Computed values

chalcopyrite MgSnP2
functional: r²SCAN
computed E_P at the smallest direct gap: 3.58 eV
computed optical absorption edge minus bandgap: 0.11 eV

RbBr2Cl (R3m)
functional: r²SCAN
computed E_P at the smallest direct gap: 0.00 eV

CsZnAs (P63/mmc)
functional: r²SCAN+rVV10
computed E_P at the smallest direct gap: 6.58 eV

magnesium indium sulfide (MgIn2S4) (P4122)
functional: r²SCAN
computed E_P at the smallest direct gap: 0.93 eV
computed optical absorption edge minus bandgap: 0.24 eV

Cs2Ge2S5 (C2/c)
functional: r²SCAN+rVV10
computed E_P at the smallest direct gap: 0.00 eV

KPO3 (P21/c), gap: HSE06, wavelength: 589, thickness: 500
functional: r²SCAN
computed E_P at the smallest direct gap: 0.00 eV

As8O4 (I-42m)
functional: r²SCAN
computed E_P at the smallest direct gap: 0.00 eV

SeIBr (Cm), gap: HSE06, wavelength: 589, thickness: 500
functional: r²SCAN
computed E_P at the smallest direct gap: 0.00 eV

olivine-type Ca2GeS4
functional: r²SCAN+rVV10
computed E_P at the smallest direct gap: 0.05 eV

MgAsS3 (C2/m)
functional: r²SCAN
computed E_P at the smallest direct gap: 0.00 eV

KZnP (P63/mmc)
functional: r²SCAN+rVV10
computed E_P at the smallest direct gap: 4.64 eV

Zn2SbBF4 (Pna21)
functional: r²SCAN+rVV10
computed E_P at the smallest direct gap: 0.00 eV

InZrCl4F (C2/m)
functional: r²SCAN+rVV10
computed E_P at the smallest direct gap: 0.05 eV

Ba3(BO3)P (P63/mmc)
functional: r²SCAN
computed E_P at the smallest direct gap: 0.09 eV

Ba2PoO4 (I4/mmm)
functional: r²SCAN
computed E_P at the smallest direct gap: 2.88 eV

LuAgMgS3 (R3m), gap: HSE06, wavelength: 589, thickness: 500
functional: PBEsol
computed E_P at the smallest direct gap: 0.00 eV